Computed values

VFeBi (F-43m), fixed VFeSb cell
functional: PBEsol
mean nearest-neighbor separation: 2.478 angstrom
average of the 4 shortest interatomic distances from the Bi site: 2.478 angstrom

galena (PbS), +3% biaxial strain in (001), no Poisson relaxation
functional: r2SCAN
mean nearest-neighbor separation: 2.987 angstrom
shortest bond length from S to its first coordination sphere: 2.987 angstrom
longest S bond length in the first coordination shell: 3.077 angstrom

InAlPAs (Pmm2), -1.5% biaxial strain in (001), no Poisson relaxation
functional: PBEsol
mean nearest-neighbor separation: 2.424 angstrom
shortest bond length from Al to its first coordination sphere: 2.373 angstrom
longest Al bond length in the first coordination shell: 2.433 angstrom

CsCl-type LiAg (Pm-3m), +2% biaxial strain in (110), no Poisson relaxation
functional: PBEsol
mean nearest-neighbor separation: 2.707 angstrom
shortest bond length from Li to its first coordination sphere: 2.707 angstrom
longest Li bond length in the first coordination shell: 2.743 angstrom

zincblende GaSb (F-43m), +2% biaxial strain in (001), no Poisson relaxation
functional: PBEsol
mean nearest-neighbor separation: 2.681 angstrom
shortest bond length from Ga to its first coordination sphere: 2.681 angstrom
longest Ga bond length in the first coordination shell: 2.681 angstrom

CaRh2Ge2 (I4/mmm), fixed CaRh2Si2 cell
functional: PBEsol
mean nearest-neighbor separation: 2.535 angstrom
average of the 5 shortest interatomic distances from the Ge site: 2.401 angstrom

BaAlGeH (P3m1), +2% biaxial strain in (0001), no Poisson relaxation
functional: PBEsol
mean nearest-neighbor separation: 2.174 angstrom
shortest bond length from Ge to its first coordination sphere: 2.586 angstrom
longest Ge bond length in the first coordination shell: 2.586 angstrom

NiAgAl (I4mm), fixed NiCuAl cell
functional: PBEsol
mean nearest-neighbor separation: 2.414 angstrom
average of the 14 shortest interatomic distances from the Ag site: 2.667 angstrom